DFT results

the reaction Ru(CO)5* → Ru(CO)4* + CO* on Ru(0001) precovered with 3.8 CO per nm², 1.59 nm² cell
functional: rev-vdW-DF2
remark: the saddle is mainly another motion than the bond's breaking
transition-state Ru–O bond length for the bond being broken: 2.41 Å
magnitude of the imaginary frequency at the transition state in the rigid-slab approximation: 56 cm⁻¹
total net Bader charge of the adsorbed species in the TS geometry: -1.19 e
zero-point vibrational energy correction to the forward reaction barrier: -0.02 eV